Relaxed structures from a DFT study of SiH3SiH2 adsorbed on Si-terminated HfSi(210) (axes b < c < a)

They can include metastable forms and reference structures, such as a clean host or a free molecule. Learned potentials proposed many of the starting structures, and made any amorphous part.

A slab (H5Hf24Si26), relaxed in rev-vdW-DF2 with the first 20 atoms held:
55
Lattice="11.48 0 0 -4.7718 9.3161 0 0 0 22.5" pbc="T T F"
Si 0.788 1.233 6
Si 4.815 4.577 6
Si -1.598 5.891 6
Si 2.429 9.235 6
Hf 9.566 1.217 6.156
Hf 3.223 2.393 6.156
Hf 7.18 5.875 6.156
Hf 0.837 7.051 6.156
Hf 6.514 2.595 6.669
Hf 0.172 3.771 6.669
Hf 4.129 7.253 6.669
Hf -2.214 8.428 6.669
Si 4.923 0.411 6.825
Si 8.95 3.754 6.825
Si 2.537 5.069 6.825
Si 6.564 8.412 6.825
Si 2.329 3.303 8.543
Si 7.395 4.618 8.543
Si -0.057 7.961 8.543
Si 5.009 9.276 8.543
Hf 0.742 1.105 8.771
Hf 4.689 4.604 8.757
Hf -1.637 5.767 8.756
Hf 2.292 9.26 8.759
Hf 9.178 2.485 9.242
Hf 1.642 5.993 9.232
Hf 6.787 7.148 9.236
Hf 4.043 1.335 9.253
Si 4.067 7.177 9.348
Si 6.459 2.52 9.367
Si 0.079 3.753 9.361
Si -2.308 8.416 9.353
Hf 2.236 3.357 11.176
Hf 7.383 4.535 11.191
Hf 4.992 9.189 11.19
Si 4.976 3.354 11.33
Si -2.567 6.737 11.27
Hf -0.156 7.954 11.254
Si 2.594 7.952 11.302
Si -0.143 2.09 11.357
Hf 1.559 0.077 11.632
Hf 4.384 5.906 11.622
Hf 6.761 1.234 11.695
Hf -0.778 4.794 11.703
Si 3.894 1.288 12.008
Si 1.701 5.817 12.005
Si 9.057 2.548 12.053
Si 6.667 7.202 12.073
Si 0.337 9.3 13.52
H 6.544 0.719 13.668
H -0.942 5.167 13.676
Si -0.529 6.742 13.744
H -1.736 7.191 14.53
H 0.57 6.596 14.761
H 4.67 0.181 14.939
